4H-carborundum, substitutional Re impurity at the Si site, 4H polytype, charge +2, spin 1/2, on the quasi-cubic site of Si, about C1 symmetry, nucleus: Si with 4 C at 1.87 to 1.94 Å, 3.18 Å from the atom with the most spin | HSE06 hybrid DFT (remark: the isotropic part lacks core polarization) | Fermi-contact hyperfine coupling a for silicon-29: -28.7 MHz | A_dip(²⁹Si) (A∥ = A_iso + 2A_dip): -2.95 MHz